r2SCAN predicts that ordered Ba2Mg0.5Zn0.5 [P4/mmm, tetragonal] has a ΔEf of -0.1 eV atom⁻¹.

mBEEF gives the zirconium arsenide Zr3As4 [I-43d, cubic] a ΔEf of -1.0 eV atom⁻¹.

r2SCAN gives MgSnPSb [I212121, orthorhombic] a ΔEf of -0.3 eV atom⁻¹.

HSE06 predicts that the strontium lithium nitride SrLiN [I4mm, tetragonal] has a ΔEf of 0.0 eV atom⁻¹.

PET-OMAD-S (machine-learned potential) predicts that Cu3Ag3Al2 [P-62m] has a ΔEf of -0.1 eV atom⁻¹.

PET-OMat-S (machine-learned potential) gives Sc2HfGa5 intermetallic [I4mm, tetragonal] a ΔEf of -0.5 eV atom⁻¹.

MACE-MPA-0 (machine-learned potential) predicts that the barium scandium tantalum oxide Ba2ScTaO6 [P4/mmm, tetragonal] has a ΔEf of -3.3 eV atom⁻¹.

r2SCAN predicts that Al4S4TeSe [Imm2, orthorhombic] has a ΔEf of -1.1 eV atom⁻¹.

r2SCAN gives Na2AgNbO4 [I-42m] a ΔEf of -2.0 eV atom⁻¹.

HSE06 gives AuAl [P213] a ΔEf of -0.3 eV atom⁻¹. Measurements on AuAl (phase not stated) find a formation enthalpy of -18.5 kcal/mol (298 K).

r2SCAN predicts that Cd3PbSeTe3 [R3m, rhombohedral] has a ΔEf of -0.5 eV atom⁻¹.

PBEsol predicts that ordered Zr0.25Hf0.75N [I4/mmm, tetragonal] has a ΔEf of -1.9 eV atom⁻¹.

OFR2 predicts that CdAu5Al [P4/mmm] has a ΔEf of -0.2 eV atom⁻¹.

optPBE-vdW gives Pb8Si7C [R3m, rhombohedral] (remark: doubtful: it includes the strain energy of another functional's geometry) a ΔEf of 0.6 eV atom⁻¹.

MACE-MPA-0 (machine-learned potential) gives NiPt3Al8 [Pm-3m] a ΔEf of -0.8 eV atom⁻¹.

rVV10 gives AgMg2BO4 [I-42m, tetragonal] (remark: doubtful: it includes the strain energy of another functional's geometry) a ΔEf of -2.3 eV atom⁻¹.

r2SCAN gives B2 YAl a ΔEf of -0.5 eV atom⁻¹.

PBEsol gives B5P2AsSb2 [C2, monoclinic] a ΔEf of 0.0 eV atom⁻¹.

r2SCAN-L predicts that Mg2Cd2Zn2Te5Se [Pm, monoclinic] (remark: doubtful: it includes the strain energy of another functional's geometry) has a ΔEf of -0.7 eV atom⁻¹.

HSE06 predicts that MgRuIn intermetallic [Pmmm, orthorhombic] has a ΔEf of -0.1 eV atom⁻¹.

PET-OMat-S+D3(BJ) (machine-learned potential) predicts that In3Al2P3N2 [R3m] has a ΔEf of -0.2 eV atom⁻¹.

TPSS gives Ta2Nb3V intermetallic [R-3m, rhombohedral] (remark: doubtful: it includes the strain energy of another functional's geometry) a ΔEf of 0.1 eV atom⁻¹.

LDA gives the aluminum selenide AlSe [Fm-3m, cubic] a ΔEf of -0.5 eV atom⁻¹.

r2SCAN+rVV10 predicts that PdAuCoSn2 intermetallic [P3m1, trigonal] has a ΔEf of -0.1 eV atom⁻¹.